Computed values

Compound, Symmetry, System, Theory, Result, measured
NaGe2, "P-3m1, #164", on the lattice of SrGe2, GGA-PBEsol, lowest zone-centre optic mode frequency (negative when imaginary) 102.6 cm-1, -
PbMgFeH6, "F-43m, #216", -, SevenNet-0 (machine-learned potential), lowest zone-centre optic mode frequency (negative when imaginary) -564.9 cm-1, -
Tl3AsSe3, "R3m, #160", -, GGA-PBE, harmonic mean of the directional hole effective masses 0.404 m_0, -
NaLi6Sc, R-3m, -, GGA-PBE, V/N 22 A^3/atom, -
BaSnO3, "R-3c, #167", -, SevenNet-l3i5 (machine-learned potential), ΔHf -2.2 eV/atom, -
Hf3ZrC4, "Cmmm, #65", +1.5% uniaxial strain along [100], GGA-PBEsol, first-shell Hf bond distance (max.) 2.324 Å; average strain perpendicular to the loading direction -0.315 %, -
wurtzite AlN, P63mc, -2.25% uniaxial strain along [11-20], GGA-PBE, lowest zone-centre optic mode frequency (negative when imaginary) 230.3 cm-1; average high-frequency dielectric constant 4.528, unstrained AlN (P63mc): electronic permittivity = 4.6
CoPdPt2Ni4, Pmmm, -, EAM (force field), incompressibility 201 GPa, -
Ge3Si3N8, "R3, #146", -, HSE06@PBE, computed lowest direct bandgap 4.407 eV, -
W4Cr, R-3m, -3% biaxial strain in the (11-20) plane, GGA-PBE, a 4.358 Å; lattice constant c 13.13 Å; crystal density 17.69 g/cc; average nearest-neighbor distance 2.610 Å; shortest Cr–neighbor distance in the first coordination shell 2.607 Å; first-shell Cr bond distance (max.) 2.729 Å, -
HfAlC2, "P4/mmm, #123", -, GGA-PBE, V/N 12 A^3/atom, -
Ru2B3, "P63/mmc, #194", -0.5% biaxial strain in the (0001) plane, GGA-PBEsol, a 2.877 Å; lattice constant c 12.78 Å; crystal density 8.507 g/cc; average nearest-neighbor distance 2.038 Å; shortest B–neighbor distance in the first coordination shell 1.836 Å; first-shell B bond distance (max.) 2.175 Å, "unstrained Ru2B3 (W2B5 type, P63/mmc): a = 2.904, c = 12.812 Å (arc-melted, X-ray powder diffraction); unstrained Ru2B3 (hexagonal, P63/mmc): density = 8.32 g/cm³ (theoretical density from lattice)"